Computed values

Formula & Symmetry & Case & Functional & Remark & Result \\
\hline
trigonal NaK$_2$I$_3$ & P$\bar{3}$m1 & - & vdW-DF2 & - & directionally averaged hole effective mass (harmonic mean) 1.020 m_0; Voigt–Reuss–Hill shear modulus 6.96 GPa; E$_{Hill}$ 17.89 GPa; elastic tensor component C$_{11}$ 21.60 GPa; elastic tensor component C$_{12}$ 8.78 GPa \\
monoclinic BaSiS$_3$ & C2/m & - & MGGAC & - & directionally averaged hole effective mass (harmonic mean) 1.494 m_0 \\
trigonal BeCdSSe & P3m1 & - & DFT (PBEsol) & - & directionally averaged hole effective mass (harmonic mean) 0.352 m_0 \\
rhombohedral ZnAlSbTe & R3m & - & DFT (LDA) & - & directionally averaged hole effective mass (harmonic mean) 0.166 m_0 \\
CaZn3SeTeS2 & Pmm2 & - & HLE16 & doubtful & directionally averaged hole effective mass (harmonic mean) 0.594 m_0 \\
trigonal Ga$_2$Al$_4$P$_5$As & P3m1 & - & DFT (PBEsol) & - & directionally averaged hole effective mass (harmonic mean) 0.342 m_0; Voigt–Reuss–Hill shear modulus 46.56 GPa; E$_{Hill}$ 117.8 GPa; elastic tensor component C$_{11}$ 154.3 GPa; elastic tensor component C$_{12}$ 52.57 GPa \\
trigonal TiSnPtS$_6$ & P3m1 & - & r2SCAN+D3(BJ) & - & directionally averaged hole effective mass (harmonic mean) 1.459 m_0 \\
monoclinic ordered In$_{0.75}$Ga$_{0.25}$Te$_{0.25}$Se$_{0.5}$S$_{0.25}$ & Cm & - & r2SCAN+D3(BJ) & - & directionally averaged hole effective mass (harmonic mean) 0.390 m_0; maximum phonon frequency at Γ (simulation cell) 278.2 cm-1; enthalpy of mixing ΔH$_{mix}$ from the Cm end members In$_4$TeSe$_2$S and Ga$_4$TeSe$_2$S 31.51 meV atom⁻¹ \\
tetragonal ordered Mg$_{0.5}$Hg$_{0.5}$BeTe$_2$ & P$\bar{4}$2m & - & r2SCAN+D3(BJ) & - & directionally averaged hole effective mass (harmonic mean) 0.258 m_0 \\
Ba2In2O5 & P21/c & - & DFT (LDA) & - & directionally averaged hole effective mass (harmonic mean) 1.862 m_0 \\
AlNbO4 & I41md & - & DFT (r2SCAN) & - & directionally averaged hole effective mass (harmonic mean) 1.741 m_0 \\
monoclinic InAl$_2$Te$_3$ & C2/m & - & r2SCAN+D4 & - & directionally averaged hole effective mass (harmonic mean) 0.495 m_0 \\
trigonal Bi$_2$STeI$_2$ & P3m1 & - & DFT (LDA) & - & directionally averaged hole effective mass (harmonic mean) 0.832 m_0; Voigt–Reuss–Hill shear modulus 13.00 GPa; E$_{Hill}$ 33.35 GPa; elastic tensor component C$_{11}$ 54.56 GPa; elastic tensor component C$_{12}$ 22.39 GPa \\
trigonal PSCl & P3m1 & - & rev-vdW-DF2 & - & directionally averaged hole effective mass (harmonic mean) 0.795 m_0; Voigt–Reuss–Hill shear modulus 13.86 GPa; E$_{Hill}$ 36.64 GPa; elastic tensor component C$_{11}$ 87.17 GPa; elastic tensor component C$_{12}$ 53.39 GPa \\
tetragonal K$_2$TaSCl$_5$ & I4mm & - & DFT (r2SCAN) & doubtful & directionally averaged hole effective mass (harmonic mean) 1.556 m_0 \\
tetragonal LaBiO$_2$Se & I4mm & - & DFT (LDA) & - & directionally averaged hole effective mass (harmonic mean) 1.058 m_0 \\
rhombohedral Rb$_4$BeP$_2$ & R$\bar{3}$m & - & DFT (r2SCAN) & - & directionally averaged hole effective mass (harmonic mean) 1.980 m_0 \\
monoclinic ordered Cd$_{0.25}$Hg$_{0.25}$Zn$_{0.5}$S & Cm & - & PBEsol+D3(BJ) & - & directionally averaged hole effective mass (harmonic mean) 0.297 m_0 \\
Al2B3P4As & R3m & - & TASK & - & directionally averaged hole effective mass (harmonic mean) 0.382 m_0 \\
K2CaIBr3 & Cm & - & DFT (r2SCAN) & doubtful & directionally averaged hole effective mass (harmonic mean) 1.356 m_0 \\
CsRbCa2As2 & P4mm & - & DFT (PBEsol) & - & directionally averaged hole effective mass (harmonic mean) 0.793 m_0; Voigt–Reuss–Hill shear modulus 11.06 GPa; E$_{Hill}$ 28.50 GPa; elastic tensor component C$_{11}$ 46.35 GPa; elastic tensor component C$_{12}$ 6.31 GPa \\
Fr2RbBiF6 & Fm-3m & - & DFT (r2SCAN) & - & directionally averaged hole effective mass (harmonic mean) 1.692 m_0 \\
monoclinic Al$_2$Ge$_2$O$_7$ & C2/m & - & r2SCAN+D3(BJ) & doubtful & directionally averaged hole effective mass (harmonic mean) 1.759 m_0 \\
tetragonal ordered MgGe$_{0.5}$Si$_{0.5}$P$_2$ & I$\bar{4}$ & - & mTASK & - & directionally averaged hole effective mass (harmonic mean) 0.413 m_0 \\
tetragonal ordered GaP$_{0.2}$As$_{0.8}$ & I$\bar{4}$ & - & optB88-vdW & - & directionally averaged hole effective mass (harmonic mean) 0.082 m_0 \\
Li6SbO5I & F-43m & - & vdW-DF2 & - & directionally averaged hole effective mass (harmonic mean) 3.000 m_0; Voigt–Reuss–Hill shear modulus 29.84 GPa; E$_{Hill}$ 74.83 GPa; elastic tensor component C$_{11}$ 81.89 GPa; elastic tensor component C$_{12}$ 35.13 GPa \\
cubic Mg$_2$FeH$_6$ & Fm$\bar{3}$m & at 5 GPa & DFT (LDA) & doubtful & directionally averaged hole effective mass (harmonic mean) 6.931 m_0 \\
tetragonal Ca$_2$TeH$_2$ & I4/mmm & - & DFT (LDA) & - & directionally averaged hole effective mass (harmonic mean) 0.517 m_0 \\
tetragonal AgCu$_2$VSe$_4$ & P$\bar{4}$2m & - & PBEsol+U & - & directionally averaged hole effective mass (harmonic mean) 0.612 m_0 \\
monoclinic ordered InTe$_{0.25}$Se$_{0.5}$S$_{0.25}$ & Cm & - & r2SCAN+D3(BJ) & - & directionally averaged hole effective mass (harmonic mean) 0.279 m_0 \\
Be2Zn4S2TeSe3 & C2 & - & DFT (PBEsol) & - & directionally averaged hole effective mass (harmonic mean) 0.312 m_0; Voigt–Reuss–Hill shear modulus 34.18 GPa; E$_{Hill}$ 88.24 GPa; maximum phonon frequency at Γ (simulation cell) 512.3 cm-1; enthalpy of mixing ΔH$_{mix}$ from the Imm2 end members BeZn$_2$SSe$_2$ and BeZn$_2$STe$_2$ 7.334 meV atom⁻¹; Hill-averaged Poisson ratio 0.291 \\
BaCuBiTe3 & P21/m & - & DFT (PBEsol) & doubtful & directionally averaged hole effective mass (harmonic mean) 0.836 m_0 \\